First-principles data

According to DFT (PBEsol), a (100) film of ScPd2Cu (about 10 Å thick ({110} on the underlying tetragonal axes), with Ag for the outermost Cu) has an E_vac − E_F of 4.04 eV.
According to HSE06 hybrid DFT, the (010) surface of BaCu2Al (space group Pmmn) (10.4 Å film) has an E_vac − E_F of 3.20 eV.